Simulation summary

hexagonal BeScNS [P6₃mc, #186] by r2SCAN+rVV10 → formation energy from the elements -1.7 eV atom⁻¹
cubic ScRu₂Sb [Fm3̄m, #225] by r2SCAN+rVV10 → formation energy from the elements -0.7 eV atom⁻¹
rhombohedral PbPdF₆ [R3̄m, #166] by DFT-HSE06 → formation energy from the elements -1.8 eV atom⁻¹
Ca2PtZn [Pmc21] by DFT-r2SCAN → formation energy from the elements -0.7 eV atom⁻¹